DFT results

* KLiNb2O6 [R3m], R3m order with 70% unlike pairs: PBE directionally averaged hole effective mass (harmonic mean) 2.222 m_e, ω_max(Γ) of the simulation cell 894.8 cm⁻¹, energy per atom referenced to the R3 atomic arrangement 189.8 meV per atom
* MgGeAs2 (magnesium germanium arsenide) [Pna2_1]: MS2 directionally averaged hole effective mass (harmonic mean) 0.246 m_e
* rock-salt cesium iodide, (001) biaxial strain, ε = +3%: r²SCAN directionally averaged hole effective mass (harmonic mean) 1.464 m_e, ΔE vs. the undeformed cell 7.117 meV per atom, half-trace of the in-plane stress tensor (compression negative) 0.616 GPa
* diaboleite (H4Pb2CuO4Cl2), (001) biaxial strain, ε = -1%: PBEsol (remark: doubtful: the gap is so narrow that the bands may be inverted) directionally averaged hole effective mass (harmonic mean) 2.355 m_e
* AgSbO2 [P4mm]: r²SCAN directionally averaged hole effective mass (harmonic mean) 0.701 m_e
* TlF [F-43m]: PBEsol (remark: doubtful) directionally averaged hole effective mass (harmonic mean) 1.434 m_e
* HfZrO4 (HZO) [Pc], uniaxial strain ∥ [001]: -0.5%: PBE directionally averaged hole effective mass (harmonic mean) 1.786 m_e, ΔE vs. the undeformed cell 0.302 meV per atom, uniaxial stress (tension positive) -1.417 GPa
* LaSi2TaO8 [I-4m2]: PBEsol (remark: doubtful) directionally averaged hole effective mass (harmonic mean) 1.221 m_e
* GeSi3O8 [C2], +1.6% biaxial strain in the (001) plane: PBE+D3(BJ) directionally averaged hole effective mass (harmonic mean) 2.401 m_e
* Hf3Zr3Si2O16 [C2]: PBE directionally averaged hole effective mass (harmonic mean) 2.333 m_e
* Sb2Te3 (antimony telluride) [Pnma]: PBE+D3(BJ) (remark: doubtful) directionally averaged hole effective mass (harmonic mean) 1.329 m_e; vs observed: Sb2Te3 (trigonal, R-3m): hole mass = 0.34 m_e (density-of-states)
* CsCdF2I [Pmmm], -0.5% biaxial strain in the (001) plane: PBE directionally averaged hole effective mass (harmonic mean) 0.715 m_e, ΔE vs. the undeformed cell 0.123 meV per atom, half-trace of the in-plane stress tensor (compression negative) -0.322 GPa